DFT results

| Formula | Space group | Functional | Result |
|---|---|---|---|
| LaRu2Zn3 | P6/mmm | r2SCAN | worst-axis ρ_0λ 25.9 ×10⁻¹⁶ Ω m² |
| FeCoPd2 | Cm, #8 | r2SCAN | net magnetization 1.45 μ_B/atom |
| KTlPtF6 | P-31c, #163 | r2SCAN | electron band mass 3.40 m_0 |
| Ta4Cr3 | P6/mmm, #191 | r2SCAN | Ta 5d orbital occupancy per atom 4.0; centre of gravity of the occupied Ta 5d states with respect to the Fermi energy -2.12 eV; Cr 3d orbital occupancy per atom 5.1; centre of gravity of the occupied Cr 3d states with respect to the Fermi energy -1.82 eV |